DFT results

With DFT (r2SCAN), we obtain for KF₂ (potassium fluoride) [R-3m] a unit cell dimension a of 4.313 angstrom, a lattice constant c of 23.45 angstrom, a density of 2.034 g/cm^3 and a mean nearest-neighbour distance of 2.093 angstrom. With DFT (r2SCAN), we obtain for Ga₄Al₃NP₆ [R3m] a unit cell dimension a of 3.763 angstrom, a lattice constant c of 64.79 angstrom, a density of 3.510 g/cm^3 and a mean nearest-neighbour distance of 2.268 angstrom.